Calculated properties

[DFT (PBEsol)] orthorhombic PtCs₂Cl₂Br₂ (No. 25), biaxial ε∥ = -2%, (001) plane: energy relative to the unstrained cell = 2.294 meV/atom, mean in-plane stress, positive in tension = -0.497 GPa
[HSE06 hybrid DFT] trigonal SnTi₂Sr₃O₉ (No. 164): lattice constant a = 5.581 Å, lattice constant c = 6.845 Å, density = 5.588 g/cm³, mean distance to the nearest neighbour = 2.112 Å
[HSE06 hybrid DFT] orthorhombic Al₂BaSe₄ (No. 66): computed band gap = 4.05 eV
[HSE06 hybrid DFT] tetragonal ZnRu₂V (No. 123), uniaxial strain ∥ [110]: -1%: computed band gap = 0.00 eV